Simulation summary

AlN (space group F-43m), (110) surface, 4.7 Å film by PBEsol => VBM depth below vacuum 5.2 eV [expt.: AlN (P63mc): ionisation energy 9.5 eV (air-exposed epitaxial film, unchanged after sputter and anneal, synchrotron ARUPS)]
(110) ordered Zr0.5Ti0.5Si2 surface (space group C2/m), slab thickness = 7.0 Å by PBEsol => WF 3.2 eV
(10-10) wurtzite HgTe surface, slab thickness = 8.0 Å by PBEsol => VBM depth below vacuum 4.9 eV [expt.: HgTe (F-43m): ionisation energy 5.5 eV (photoelectric threshold)]
ordered Ge0.3Si0.7 (space group P1), Va_{Ge}^{0} center (site 3 of 3), 30-site supercell, μ_Ge at the Ge-rich limit by PBEsol (remark: doubtful: it includes the strain energy of another functional's geometry) => ΔEf 3.6 eV
NbTaTi2Si4 (space group Pmmm), neutral Ta vacancy, 32-atom cell by r2SCAN => mean outward displacement of first-shell atoms from the defect site 0.030 Å, largest displacement magnitude among host-lattice atoms 0.243 Å
AlInS3 (space group P63/mmc), Li_{i}^{0} center, 30-atom supercell, referenced to the pure elements by PBEsol => ΔEf -0.4 eV
(11-20) InAgTe2 surface (space group R3m), slab thickness = 7.0 Å by LDA => VBM depth below vacuum 5.2 eV
(001) BiGa surface (space group P4/nmm), slab thickness = 9.4 Å by PBE (remark: doubtful) => electronic DOS in a window of about ±0.2 eV centered on the Fermi energy 0.296 states/eV per atom
TaSi2 (space group P3212), Ge_{Si} center, sublattice concentration 1/18 by r2SCAN => a 4.791 Å, unit cell dimension c 6.571 Å, mean distance between the dopant and its 14 nearest neighbours 2.866 Å, ΔV/V (per-atom volumes) 0.612 %
(11-20) YAuS2 surface (space group P3m1), slab thickness = 11.0 Å by PBE (remark: doubtful: the cells may differ in a second way, such as a distortion that only some of them made, so their differences needn't come from the stated change) => mean nearest-neighbour (NN) spacing 2.481 Å, shortest interatomic distance 2.355 Å
(001) Al2Ni surface (space group Immm), slab thickness = 8.0 Å by PBE => mean nearest-neighbour (NN) spacing 2.570 Å, z_max − z_min of the slab's atomic positions 6.749 Å, shortest interatomic distance 2.552 Å
(11-20) In2ScYN4 surface (space group R-3m), slab thickness = 5.0 Å by PBEsol => WF 3.8 eV